Calculated properties

Y$_{2}$NbCo$_{2}$ in Immm | r²SCAN | bulk modulus 92 GPa
Co$_{8}$MnRh$_{15}$S$_{32}$ in R$\bar{3}$m | r²SCAN | bulk modulus 102 GPa
MoAlSi in P3212 | r²SCAN | bulk modulus 190 GPa
La$_{2}$Pd$_{15}$Ag$_{2}$ in R$\bar{3}$m | r²SCAN | bulk modulus 145 GPa
HfMoGe in Pnma | PBEsol | bulk modulus 191 GPa
TaNiP in Pnma | r²SCAN | bulk modulus 248 GPa
TiNi$_{6}$Zn in Cmmm | r²SCAN | bulk modulus 197 GPa
K$_{2}$Si$_{4}$O$_{9}$ in P$\bar{1}$ | r²SCAN | bulk modulus 24 GPa
Ra$_{2}$Nb$_{5}$O$_{9}$ in P4/mmm | r²SCAN | bulk modulus 188 GPa
Sc2SnTe4 in Pnma | r2SCAN+rVV10 | bulk modulus 43 GPa
SrGaAlS$_{4}$ in Fddd | r²SCAN | bulk modulus 43 GPa
MoCo in R$\bar{3}$m | r²SCAN | bulk modulus 227 GPa